{"compound": "TaWC", "space_group": "C2/m", "system": "-3.6% biaxial strain in the (001) plane", "method": "DFT (LDA)", "average DOS within approximately ±0.2 eV of the Fermi level [states/eV per atom]": 0.329}
{"compound": "NiAs-type SnCu", "space_group": "#194", "system": "ε_[0001] = -1.5%, uniaxial", "method": "DFT-PBE", "average DOS within approximately ±0.2 eV of the Fermi level [states/eV per atom]": 0.323, "average Fermi velocity [10⁵ m/s]": 11.67}
{"compound": "CsBi2", "space_group": "#227", "method": "PBE+SOC", "remark": "doubtful", "average DOS within approximately ±0.2 eV of the Fermi level [states/eV per atom]": 0.553}
{"compound": "NaAg2", "space_group": "Fd-3m", "method": "WC", "average DOS within approximately ±0.2 eV of the Fermi level [states/eV per atom]": 0.278}
{"compound": "NiAl5", "space_group": "#38", "method": "DFT (LDA)", "average DOS within approximately ±0.2 eV of the Fermi level [states/eV per atom]": 0.438}
{"compound": "FePd6Au", "space_group": "#123", "method": "PW91", "average DOS within approximately ±0.2 eV of the Fermi level [states/eV per atom]": 0.993, "spin polarization near the Fermi level [%]": -29.74, "maximum spin magnetic moment on a single atom [μB]": 3.354}
{"compound": "CoNi2Si6", "space_group": "#71", "system": "+2% strain along the [100] axis, no transverse cell relaxation", "method": "DFT-PBEsol", "average DOS within approximately ±0.2 eV of the Fermi level [states/eV per atom]": 0.162}
{"compound": "PrRu3C2", "space_group": "P6/mmm", "method": "DFT (LDA)", "remark": "doubtful", "average DOS within approximately ±0.2 eV of the Fermi level [states/eV per atom]": 1.480}